{"compound": "AgCdCuGeTe4", "space_group": "C2, #5", "method": "PET-MAD-S 1.6+D3(BJ) (machine-learned potential)", "energy of mixing from Cu2CdGeTe4 and Ag2CdGeTe4 in the I-42m structure [meV/atom]": 0.149}